{"formula": "ordered Cd0.4Zn0.6Se", "sg": "#160", "xc": "DFT (r2SCAN)", "remark": "doubtful", "mean electronic dielectric constant ε∞": 6.485, "long-wavelength refractive index n∞ averaged over polarisation directions": 2.546}
{"formula": "Ba2LaNbO6", "sg": "#148", "xc": "GAM", "mean electronic dielectric constant ε∞": 4.809, "long-wavelength refractive index n∞ averaged over polarisation directions": 2.193, "Δn (ne − no)": -0.024}
{"formula": "CaZn7O8", "sg": "#156", "case": "(10-10) biaxial strain, ε = +2.25%", "xc": "DFT-PBEsol", "remark": "doubtful", "mean electronic dielectric constant ε∞": 4.905, "long-wavelength refractive index n∞ averaged over polarisation directions": 2.215}
{"formula": "RbScGeCl6", "sg": "#149", "xc": "r2SCAN+D3(BJ)", "mean electronic dielectric constant ε∞": 3.111, "long-wavelength refractive index n∞ averaged over polarisation directions": 1.764, "Δn (ne − no)": -0.223}
{"formula": "Mg4SSe2Te", "sg": "P-4m2", "case": "-0.8% uniaxial strain along [110]", "xc": "EV93", "mean electronic dielectric constant ε∞": 4.382, "long-wavelength refractive index n∞ averaged over polarisation directions": 2.093}
{"formula": "Mg5OSe4", "sg": "#71", "xc": "DFT-PBEsol", "remark": "doubtful", "mean electronic dielectric constant ε∞": 6.386, "long-wavelength refractive index n∞ averaged over polarisation directions": 2.527}
{"formula": "ordered Cd0.5Hg0.5S", "sg": "#5", "xc": "DFT-PBEsol", "remark": "doubtful", "mean electronic dielectric constant ε∞": 9.584, "long-wavelength refractive index n∞ averaged over polarisation directions": 3.096}
{"formula": "Cd2Al2SiGeN6", "sg": "P1", "xc": "DFT-PBEsol", "mean electronic dielectric constant ε∞": 5.624, "long-wavelength refractive index n∞ averaged over polarisation directions": 2.372}
{"formula": "InAl2N3", "sg": "P3m1", "case": "+0.75% biaxial strain in the (10-10) plane", "xc": "r2SCAN+D4", "mean electronic dielectric constant ε∞": 5.177, "long-wavelength refractive index n∞ averaged over polarisation directions": 2.275}
{"formula": "Mg3Sc2O6", "sg": "#160", "xc": "r2SCAN+D3(BJ)-ATM", "mean electronic dielectric constant ε∞": 3.408, "long-wavelength refractive index n∞ averaged over polarisation directions": 1.846, "Δn (ne − no)": -0.062}
{"formula": "Pb3GeO6", "sg": "#148", "case": "keeping the Pb3SnO6 lattice", "xc": "DFT-PBEsol", "remark": "doubtful", "mean electronic dielectric constant ε∞": 12.49, "long-wavelength refractive index n∞ averaged over polarisation directions": 3.535}
{"formula": "Ba2HFCl2", "sg": "P-4m2", "xc": "DFT (LDA)", "mean electronic dielectric constant ε∞": 3.393, "long-wavelength refractive index n∞ averaged over polarisation directions": 1.842, "Δn (ne − no)": -0.004}